{"compound": "interstitial H2O (molecular or as 2 OH) in low-density amorphous InGaZnO4 (ρ = 4.75 g/cm³)", "system": "at a site beside a void where it rests at charge 0 as two hydroxyls, with O bonded to Zn at 2.03 Å, Zn at 2.07 Å, In at 2.20 Å, and O bonded to Zn at 1.95 Å, In at 2.19 Å", "method": "DD-PBE0", "remark": "a learned potential made the glass; not checked against measurements, and a related check on crystals missed; one site in one model; includes a lasting rearrangement of the glass", "E_2OH − E_molecule [eV]": -0.25}
{"compound": "freestanding HfO2 membrane with (100) faces and 8 cation layers, derived from the polar oIII polymorph (Pca2_1)", "system": "polar axis ∥ c, double-sided H2O adsorption at 2 per 25 Å² per face", "method": "PBEsol on r2SCAN+rVV10 geometries", "remark": "not checked against measurements; sensitive to the arrangement of H", "vacuum-level difference ΔE_vac between the two sides (absolute value) [eV]": 0.00}
{"compound": "Ge(100)-(2×1):H with one H per dimer atom", "system": "reaction Ge-H* + SiH3Cl → Ge-Cl* + SiH4, in-plane cell area 1.28 nm²", "method": "optB88-vdW//r2SCAN+rVV10", "remark": "r2SCAN+rVV10 missed its lab check on barriers; a lower path may exist", "reaction barrier from the adsorbed state [eV]": 1.38, "transition-state energy relative to the separated reactants [eV]": 1.05}
{"compound": "zinc-blende InP", "space_group": "F-43m", "system": "O on P's site, charge 0, spin 1/2, about Td symmetry", "method": "DD-PBE0 on HSE06 geometries", "total net spin on indium atoms [electrons]": 0.47, "total net spin on oxygen atoms [electrons]": 0.09, "total net spin on phosphorus atoms [electrons]": 0.43}
{"compound": "reaction Mo((CH3)3CN)2(N(CH3)2)2* → Mo((CH3)3CN)2(CH3NCH2)(N(CH3)2)* + H* on Mo(111)", "method": "rev-vdW-DF2", "d(C–H) at the transition state for the bond being cleaved [angstrom]": 1.47, "magnitude of the imaginary frequency at the transition state in the rigid-slab approximation [cm-1]": 791, "Bader charge on the adsorbate in the transition state (net) [e]": -2.13, "zero-point energy contribution to the forward activation barrier [eV]": -0.12}
{"compound": "gas-phase reaction InCl2(NEtMe) → InHCl2 + MeN=CHMe", "method": "transition-state theory on ωB97M-V//PBE0-D3(BJ)", "remark": "not checked against measurements", "log10(k∞/s⁻¹) at 200 °C": -3.5, "log10(k∞/s⁻¹) at 300 °C": -0.5, "log10(k∞/s⁻¹) at 400 °C": 1.6}
{"compound": "the aqueous cleavage of the Si-N bond of Si(NH2)2F-NHSiH3 (a cluster model of silicon nitride) by HF with H3O⁺", "system": "3 further explicit waters, etchant at 1 mol/L, its parts already together, associative path", "method": "ωB97M-V/SMD//B3LYP-D4", "remark": "this method missed its lab check; probably overstates the barrier, as another protonated group would leave first; ωB97M-V's Si-N barriers are far below those from measured etch rates", "overall free-energy barrier ΔG‡ (25 °C, largest climb from the reactants or any earlier minimum) [kJ mol⁻¹]": 26.7, "log10 of the Eyring rate constant per bond (s⁻¹) at 25 °C and 1 M preassociated etchant": 8.1}
{"compound": "Si(100)-(2×1), with one H on each dimer atom", "system": "band of the rock of CH2 bonded to C and Si (mixed with the symmetric Si-O stretch of O bonded to C and Si; 2 modes per cell) at the reacting site after the step Si-H* + Si(nPr)(OMe)3 → Si-Si(nPr)(OMe)2* + MeOH, 1.2 nm² cell", "method": "DFT-PBEsol", "remark": "not checked against measurements; the product may have lower forms; rough, from few k-points", "in-plane IR intensity per cell (x + y) [km/mol]": 79}